With DFT (r2SCAN), we obtain for an O atom (bonded to 1 In, 2 Ga and 1 Zn; to 1 In and 2 Ga without the defect; 3.80 Å from the defect) at an O vacancy holding two H (charge +2; as one H on metal and a hydroxyl; the missing O was bonded to 1 In, 2 Ga and 1 Zn; nearest metals Zn at 1.8 Å, In at 2.0 Å, Ga at 2.4 Å, Ga at 2.8 Å and Ga at 3.2 Å) in amorphous mixed oxide of indium, gallium and zinc in the atomic proportions 1:2:1 (remark: such values missed their lab check; a learned potential made the glass; includes a lasting rearrangement of the glass) a NQCC C_Q for ¹⁷O of 4.33 MHz and an electric field gradient asymmetry parameter of 0.35.
Calculations on the 6-cation-layer brookite TiO<sub>2</sub>(001) slab in vacuum (indexed on a 9.2 × 5.4 × 5.1 Å cell, at +2% biaxial strain, bare) with r²SCAN on r²SCAN+rVV10 geometries (remark: not checked against measurements; these methods wrongly put other TiO2 phases below rutile) yield an energy relative to the bulk rutile (P42/mnm) phase without strain of 272.1 meV per cation and an energy of the equally strained crystal that it was cut from relative to the bulk rutile (P42/mnm) phase without strain of -9.4 meV per cation.
With ωB97M-V/SMD//B3LYP-D4, we obtain for H<sub>2</sub>SO<sub>4</sub>-assisted hydrolysis of the Si–O bond in the SiO<sub>2</sub> cluster model SiF<sub>3</sub>-OSiH<sub>3</sub> in aqueous solution (3 further explicit waters, etchant at 1 mol/L, its parts already together, associative path) (remark: this method missed its lab check) an IM3 adduct electronic energy (vs. free reactants) of -24.3 kJ mol⁻¹ and an electronic energy of the post-reaction complex with respect to the separated reactants of -27.5 kJ mol⁻¹.
With hybrid DFT (HSE06), we obtain for W on In's site next to a vacancy of Zn in InGaZnO4 (P2/m) (Ga and Zn ordered in rows, charge +2, spin 1/2, on the In site with 6 O at a mean 2.19 Å, about C1 symmetry, nucleus: O with 1 Zn at 1.99 Å and 3 In at 2.16 to 2.18 Å, 2.92 Å from the atom with the most spin) (remark: not fully relaxed) a ¹⁷O principal hyperfine coupling constant (smallest in magnitude) of 0.71 MHz, a ¹⁷O A-tensor eigenvalue of intermediate magnitude of 0.82 MHz, an oxygen-17 hyperfine interaction tensor eigenvalue farthest from zero of -9.14 MHz and a core-polarisation term of the isotropic ¹⁷O HFCC of 2.53 MHz.
With hybrid DFT (HSE06), we obtain for Ag-for-B substitution in a suspended h-BN monolayer a lowest-energy charge state for a mid-gap Fermi level of 0.00 e, a most positive stable charge state of 0.00 e and a lowest accessible stable charge state q of -1 e.
With r²SCAN+rVV10, we obtain for an unsupported 5-cation-layer HfO<sub>2</sub> (101) slab cleaved from the tetragonal P42/nmc phase (indexed on a 3.6 × 3.6 × 5.2 Å cell, with 6 H2O taken up on each face per 45 Å² cell) (remark: not checked against measurements) a surface stress σ<sub>s</sub> parallel to the 7.13 Å side of the cell (+ tensile, − compressive) of -0.96 N/m, a surface stress f<sub>⊥</sub> (perpendicular to the 7.13 Å cell edge, positive for tension) of 1.42 N/m and a magnitude of the surface shear stress along the 7.13 Å cell edge of 0.20 N/m.
Calculations on the etch step (*N)SiF3 + HF(g) → *NH + SiF4(g) (HF breaking the last Si-N back bond; once the site has reacted with 2 HF) on β-Si<sub>3</sub>N<sub>4</sub>(0001) with a mixed termination of 6.0 OH nm⁻² and 6.0 NH nm⁻² (1.50 nm² cell) with r²SCAN+rVV10 (remark: one edge is a state of the slab's back; the reference surface relaxed to a lower form; the surface is metastable, as it has a lower form) yield a position of the slab's highest filled level prior to reaction, with the vacuum level set to zero of -6.73 eV, a slab LUMO energy vs. vacuum before the reaction step of -2.12 eV, a highest occupied energy level of the slab relative to vacuum after the reaction step and removal of any gaseous product of -6.42 eV and a lowest unoccupied energy level of the slab relative to vacuum after the reaction step and removal of any gaseous product of -1.78 eV.
Calculations on the dissociative (e,2e) reaction of gas-phase ZrCl<sub>2</sub>(NH<sub>2</sub>)<sub>2</sub> leading to neutral ZrCl(NH<sub>2</sub>)<sub>2</sub> and the Cl⁺ ion with CCSD(T)//ωB97X-D3(BJ) (remark: not checked against measurements) yield a reaction threshold energy from thermochemistry at 0 K of 17.98 eV.
Calculations on the initial uptake of tricarbonyl(trimethylenemethane)ruthenium after the inhibitor butylphosphonic acid (100 Pa; a full layer wherever it stays) on clean Ru(0001) vs. amorphous SiO<sub>2</sub> with 4.1 OH/nm² (precursor at 10 Pa) with transition-state theory on optB88-vdW//r²SCAN+rVV10 (no better than guessing on published processes) (remark: r2SCAN+rVV10 missed its lab check on sticking probabilities; first steps on ideal surfaces, not a film's selectivity; one patch of a glass that a learned potential made; the reference surface relaxed to a lower form; the slab has a lower form; this approach missed its lab check on selectivity; uptake on Ru(0001) is rough; uptake on SiO2 may be too high) yield a base-10 logarithm of the uptake rate on Ru(0001) relative to SiO<sub>2</sub> at 150 °C of -47.8 and a base-10 logarithm of the uptake rate on Ru(0001) relative to SiO<sub>2</sub> at 250 °C of -38.6.
Calculations on 2H-phase MoS<sub>2</sub> (P63/mmc) with 4.17% Ta-for-Mo substitution (dopant concentration 7.7×10²⁰ cm⁻³) (bulk layered crystal, periodic array of neutral dopants, at the undoped r2SCAN+rVV10 lattice) with r²SCAN on r²SCAN+rVV10 geometries (remark: not checked against measurements) yield a change in the Fermi level's distance below the VBM on including SOC (rigid bands of the undoped host holding as many holes) of 0.000 eV.
With DFT (r2SCAN), we obtain for an O atom (bonded to 1 Ga and 3 Zn; to 1 Ga and 2 Zn without the defect; 3.92 Å from the defect) at interstitial H (charge -1; as a hydroxyl; nearest metals Zn at 2.5 Å, Ga at 2.6 Å, Zn at 2.6 Å, Zn at 2.6 Å and Zn at 2.6 Å) in non-crystalline Ga-Zn oxide of metal composition Ga:Zn = 1:1 (remark: not checked against measurements; a learned potential made the glass; it may ionize in a larger cell; metals trap two of the electrons, and in HSE06 such forms are almost never as stable as charge +1; includes a lasting rearrangement of the glass; without the cell's charged background, about 0.2 eV higher per unit of positive charge; with the core hole its sign may differ) an initial-state O 1s core-level shift (CLS) from the mean O binding energy in the defect-free film of -0.33 eV and a defect-induced initial-state shift in the O 1s binding energy of the same atom of -0.26 eV.
With transition-state theory on HSE06-D3(BJ)//r²SCAN+rVV10, we obtain for Mo(CO)6 adsorbed on a full inhibitor layer of pivalic acid (bound by tBuCOOH + OH* → C5H9O2* + H2O; 2.8 per nm²), less one molecule per cell, on amorphous SiO<sub>2</sub> surface with an OH density of 4.1 nm⁻² (1.45 nm² cell, gas at 10 Pa) (remark: not checked against measurements; one patch of a glass that a learned potential made; the slab has a lower form; with estimated vibrations) a log10 of the fractional coverage of physisorbed or chemisorbed intact molecules in equilibrium with the gas at 250 °C, not counting reactions of -6.2.